{"formula": "Al2SSe2", "sg": "No. 44", "xc": "rev-vdW-DF2", "volume per atom [A^3/atom]": 23.9}
{"formula": "LaAgAu2", "sg": "No. 139", "xc": "LDA", "theoretical E_gap [eV]": 0.00}
{"formula": "RbLiCdS2", "sg": "No. 156", "case": "using the CsLiCdS2 cell parameters", "xc": "HSE06", "theoretical E_gap [eV]": 2.29}
{"formula": "Ga4Al3PAs6", "sg": "No. 160", "case": "+3% [0001] uniaxial strain", "xc": "HSE06", "average Poisson strain [%]": -0.511}
{"formula": "PdTeO3", "sg": "P21/m", "case": "-0.5% biaxial strain in the (001) plane", "xc": "rVV10", "volume per atom [A^3/atom]": 15.6}
{"formula": "Mn2FeCoNi8", "sg": "No. 69", "xc": "r²SCAN+rVV10", "remark": "not the ground state; doubtful: it includes the strain energy of another functional's geometry", "mixing energy relative to MnCoNi4 and MnFeNi4 in the Pmmm structure [meV per atom]": -4.108}
{"formula": "PCl3", "sg": "No. 2", "xc": "r²SCAN+D3(BJ)", "remark": "doubtful", "cell length a [Å]": 5.800}
{"formula": "CaMg3Ta2N6", "sg": "No. 1", "xc": "LDA", "theoretical E_gap [eV]": 2.94}